wurtzite Al0.75Sc0.25N with Ge on 18.8% of the cation sites and compensating vacancies on 6.25% of the cation sites, stress-free, one quasi-random Al24Sc12Ge9N48 cell, uniform polarization reversal through the layered hexagonal structure
functional: HSE06 on r²SCAN+rVV10 geometries
computed energy gap (at the transition state): 3.22 eV

thermal ALD of ruthenium on (0001)-oriented ruthenium by sequential exposure to Ru(dmpd)2 and HCOOH, doses: 10 Pa for 2 s then 100 Pa for 10 s, with 5 s purges, dmpd: 2,4-dimethylpentadienyl
functional: a mean-field microkinetic model on rev-vdW-DF2 (worse than guessing on published processes)
remark: this model missed its lab check; the model has no sink for the precursor's carbon, so any that stays limits growth; no growth of Ru, with solid C favoured; that may be false, as this functional puts deposition too far uphill
net per-cycle Ru growth at 100 °C: 0.00 atoms/nm²
net per-cycle Ru growth at 200 °C: 0.00 atoms/nm²

N on O's site in amorphous InGaZnO4, at an O site originally bonded to Zn at 1.92 Å, Zn at 1.95 Å, In at 2.09 Å, Zn at 2.22 Å
functional: r2SCAN meta-GGA
remark: a learned potential made the glass; not checked against measurements, and a related check on crystals missed; the RPA puts such levels lower in energy; one site in one model
E_CBM - E(1-/1+): 0.58 eV

tetragonal Ni12P5
functional: rev-vdW-DF2
remark: has imaginary modes
maximum phonon frequency without non-analytical term correction (NAC): 430 cm^-1
E_ZPE: 0.040 eV atom⁻¹
vibrational entropy S_vib(298 K), per mol f.u.: 497.2 J/(mol K)

α-Al2O3 (R-3c), Ge-on-Al substitution complexed with the Al vacancy, charge 0, spin 1, about C1 symmetry, nucleus: O with 3 Al at 1.87 to 1.94 Å, with the most spin, mean of 2 alike
functional: r²SCAN on HSE06 geometries
remark: the ground state is unsure; in a test radical the isotropic part was over 25% off the all-electron value
isotropic hyperfine interaction with the oxygen-17 nucleus: -46.1 MHz
axial component of the ¹⁷O hyperfine tensor, (A∥ − A_iso)/2: -55.5 MHz

aqueous conversion of [Pb(NH2OH)2(H2O)3]²⁺ (roughly square pyramidal, singlet, ligand bound by 1 O on N and 1 amine N, protonated at O on N and amine N) to [Pb(NH2OH)2(H2O)]²⁺ (trigonal pyramidal, singlet, ligand bound by 2 O on N, protonated at amine N ×2), balanced by liquid water; ligand, in any protonation state: hydroxylamine
functional: ωB97M-V/SMD//B3LYP-D4 with no outer waters
remark: not checked against measurements
standard Gibbs free energy change at 25 °C: 3.0 kJ/mol

e + SiOF → F + SiO+ + 2e (dissociative ionization, gas phase)
functional: PBE0-D3(BJ)//ωB97X-D3(BJ)
remark: not checked against measurements
thermochemical threshold at 0 K: 15.07 eV

single water molecule incorporated molecularly or as two hydroxyl groups in amorphous indium gallium zinc oxide (In:Ga:Zn = 10:1:1), at a site beside a void where it rests at charge 0 as two hydroxyls, with O bonded to In at 2.24 Å, In at 2.24 Å, In at 2.25 Å, and O bonded to Zn at 1.95 Å, In at 2.15 Å
functional: DD-PBE0
remark: a learned potential made the glass; not checked against measurements, and a related check on crystals missed; one site in one model
energy of the dissociated state (two OH groups) relative to the molecular state: -0.33 eV

the gas-phase reaction Hf(N(CH3)2)4 → Hf(CH3NCH2)(N(CH3)2)2 + HN(CH3)2
functional: r²SCAN+rVV10//PBE0-D3(BJ)
remark: not checked against measurements
Δ_rH(298 K): 255.2 kJ/mol

Te on Se's site in free-standing monolayer 1T-SnSe2
functional: HSE06 hybrid DFT
remark: such sites, shapes and spins missed their lab check
total magnetic moment (spin only) in charge state 0: 0.0 μB
Te–Sn bond length to the nearest neighbor (q = 0): 2.89 Å
net atomic charge of Te from Bader analysis, charge state 0: -0.45 e

layered hexagonal AlN (layers constrained to be planar) with 16.7% of the cations replaced by Y atoms that fill adjacent basal planes one after another, fully relaxed Al40Y8N48 supercell
functional: r²SCAN+rVV10
remark: not checked against measurements
total energy relative to the wurtzite structure: 238.6 meV per formula unit

OH-terminated SiO2(101) (α-cristobalite, single silanols, 4.9 OH nm⁻²), etch step (*O)3SiF + HF(g) + MeOH(g) → (*O)2SiF2 + *OH + CH3OH(g) (HF breaking the Si-O back bond, with MeOH as the proton's relay), periodic slab with a lateral area of 1.63 nm²
functional: r²SCAN+rVV10
d(Si–F) of the new bond in the product: 1.58 Å
d(O–H) of the new bond in the product: 0.97 Å